Calculated properties

When the tetragonal P42/nmc phase of HfO2 with 6.25% Si on cation sites, the dopants filling neighbouring cation planes one after another, planes normal to the polar phase's b axis (stress-free, Hf30Si2O64 cell) is calculated with r²SCAN (remark: the same calculation in r2SCAN+rVV10 missed its lab check; the tetragonal cell has distorted in this method), the energy above the polar orthorhombic phase (Pca2_1) is -9.5 meV per formula unit.

When a surface C atom (bonded to 3 H, and to C of the adsorbate; 1.2 Å below the adsorbate-free surface's top heavy atom) beside reacted tBuCOOH (turned into C6H13O2 (with CH3 from the slab, on Si)) on α-cristobalite SiO2(101) slab terminated by 2.4 Me3SiO and 2.4 OH groups per nm² of surface (coverage 0.61 per nm²) is calculated with r²SCAN ΔSCF on r²SCAN+rVV10 geometries (remark: its lab check passed, but had no case like this; one of several forms of this termination; other products may be lower), the C 1s BE (vs. E_vac of the adsorbate-free surface, one-point calibration to experiment) is 289.53 eV.

We ran binary-encounter-Bethe (BEB) theory on Hartree-Fock orbitals with an ωB97M-V threshold on gaseous WBr4 (name: tungsten tetrabromide) (remark: not checked against measurements; Hartree-Fock's electronic state may differ from DFT's) and found that its total ionisation cross section σ_ion for 70 eV electrons is 19.4 Å², its total ionisation cross section σ_ion for 100 eV electrons is 18.3 Å², its total ionisation cross section σ_ion for 200 eV electrons is 13.9 Å², its total ionisation cross section σ_ion for 500 eV electrons is 7.89 Å² and its total ionisation cross section σ_ion for 1000 eV electrons is 4.72 Å².

When the reaction MoH2(EtCp)2(g) + 14 HCOOH(g) → Mo(s) + 28 CO(g) + 24 H2(g) is calculated with ωB97M(2) with measured sublimation enthalpies (remark: the same calculation in ωB97M-V missed its lab check), the reaction enthalpy ΔH at T = 298 K is 22.03 eV.

When an m-HfO2 (001) slab in vacuum (P21/c, 4 cation layers) (bare) is calculated with r²SCAN+rVV10 (remark: the same calculation in HSE06 missed its lab check; the k-mesh can miss a band edge), the ionisation energy from the bulk band edge (mean of both faces) is 7.80 eV.

We ran r²SCAN on an In atom (bonded to 6 O; to 5 O without the defect; 2.77 Å from the defect) at interstitial H (charge -1; as a hydroxyl; nearest metals Zn at 2.4 Å, Ga at 2.5 Å, In at 2.6 Å, In at 2.7 Å and In at 2.8 Å) in amorphous In-Ga-Zn oxide (In:Ga:Zn = 5:1:3) (remark: not checked against measurements; a learned potential made the glass; metals trap two of the electrons, and in HSE06 such forms are almost never as stable as charge +1; without the cell's charged background, about 0.2 eV higher per unit of positive charge; with the core hole its sign may differ) and found that its initial-state In 1s core-level shift (CLS) from the mean In binding energy in the defect-free film is -0.32 eV and its initial-state In 1s core-level binding energy shift relative to the same atom in the defect-free structure is -0.43 eV.

When the conversion of adsorbed CH2C and adsorbed oxygen into adsorbed CHC and adsorbed OH on Ni(111) is calculated with harmonic transition-state theory on rev-vdW-DF2 (remark: this method missed its lab check on barriers), the log10 k_fwd (s⁻¹ per site, unit coverages) at 200 °C is 0.0, the log10 k_fwd (s⁻¹ per site, unit coverages) at 300 °C is 2.4, the log10 k_fwd (s⁻¹ per site, unit coverages) at 400 °C is 4.0 and the log₁₀(k_−1/s⁻¹), reverse step, per site with θ = 1 for each reacting adsorbate, T = 300 °C is 3.6.

When a surface O atom (bonded to 2 In, and to Si of the adsorbate; level with the adsorbate-free surface's top heavy atom) beside the adsorbed product of the step O-H* + SiMe3(NMe2) → O-SiMe3* + HNMe2 on hydroxylated bixbyite In2O3(111), with 3.4 bridging OH per nm² (coverage 0.56 per nm²) is calculated with r²SCAN+rVV10 (remark: the product may have lower forms), the smallest bond length d(O–In) is 2.25 Å, the longest O–In bond is 2.30 Å and the d(O–Si_ads) is 1.64 Å.

We ran transition-state theory with Eckart tunneling on PW6B95-D3(BJ)//ωB97X-D3(BJ) on the gas-phase ligand-exchange reaction In(CH3)3 + BCl3 → In(CH3)2Cl + BCl2CH3 (remark: not checked against measurements) and found that its log₁₀[k_∞(100 °C)/(cm³ molec⁻¹ s⁻¹)] is -18.2, its log₁₀[k_∞(200 °C)/(cm³ molec⁻¹ s⁻¹)] is -17.6, its log₁₀[k_∞(300 °C)/(cm³ molec⁻¹ s⁻¹)] is -17.1 and its log₁₀[k_∞(400 °C)/(cm³ molec⁻¹ s⁻¹)] is -16.7.

When the Rh2Si-terminated MnP-type RhSi(101) / 7.7 Cl atoms per nm² / Rh2Si-terminated MnP-type RhSi(101) junction (listed from the bottom up, close-packed rows parallel, the two leads twinned) is calculated with PBEsol + Landauer transport (remark: the same calculation in r2SCAN missed its lab check on sharp joins of pure metals; an idealized interface; sensitive to the cell, as the crystal has few channels), the RA product is 12.8 fΩ m², the electron reflection coefficient R (mean) is 69.5 % and the Landauer conductance divided by cross-sectional area is 0.05445 ×10¹⁵ S/m².

When splitting of chemisorbed SiBr2I2 into adsorbed SiBr2I and an iodine adatom on Si-terminated NbSi2(10-12) is calculated with harmonic transition-state theory on optB88-vdW//rev-vdW-DF2 (remark: the same calculation in rev-vdW-DF2 missed its lab check on barriers), the log10 k_f(200 °C) in s⁻¹ is 12.7, the log10 k_f(300 °C) in s⁻¹ is 12.7, the log10 k_f(400 °C) in s⁻¹ is 12.7, the log₁₀(k_−1/s⁻¹), reverse step, per site with θ = 1 for each reacting adsorbate, T = 300 °C is -1.3 and the log₁₀ of the surface reaction probability per collision from the gas phase at 300 °C is 0.0.

We ran PBEsol (partly with r²SCAN force constants) + T-matrix and Boltzmann transport on P incorporated on the N sublattice in cubic boron nitride (neutral, 1e20 defects/cm³) (remark: the same calculation in r2SCAN missed its lab check) and found that its ⟨τ_ph-def⁻¹⟩ at 3 THz (IFC perturbation only) is 0.020 ns⁻¹, its ⟨τ_ph-def⁻¹⟩ at 4 THz (IFC perturbation only) is 0.065 ns⁻¹, its ⟨τ_ph-def⁻¹⟩ at 6 THz (IFC perturbation only) is 0.38 ns⁻¹, its ⟨τ_ph-def⁻¹⟩ at 8 THz (IFC perturbation only) is 1.4 ns⁻¹, its ⟨τ_ph-def⁻¹⟩ at 12 THz (IFC perturbation only) is 11 ns⁻¹ and its ⟨τ_ph-def⁻¹⟩ at 16 THz (IFC perturbation only) is 53 ns⁻¹.